Within r2SCAN, tellurium on the chlorine site (site 4 of 4) in lithium copper chloride (Li3CuCl4) (R3m) (1 in 16) is found to have a cell spin magnetic moment of 1 Bohr magnetons and a largest on-site spin moment of 0.225 Bohr magnetons.
A neutral thallium vacancy defect (6-fold site) in calcium thallium mercury fluoride (CaTl2HgF6) (P1) (30-atom cell) was studied in PBEsol, where its cell spin magnetic moment equals 1 Bohr magnetons and its largest on-site spin moment equals 0.319 Bohr magnetons.
Within TASK, a neutral interstitial hydrogen atom in potassium lithium rhodium fluoride (KLiRhF6) (P312) (27-atom cell) is found to have a cell spin magnetic moment of 2 Bohr magnetons and a largest on-site spin moment of 0.683 Bohr magnetons.
Gadolinium on the molybdenum site in molybdenite (MoS2) (P6_3/mmc) (1 in 8) was studied in LDA+U (remark: doubtful), where its cell spin magnetic moment equals 9.048 Bohr magnetons and its largest on-site spin moment equals 6.977 Bohr magnetons.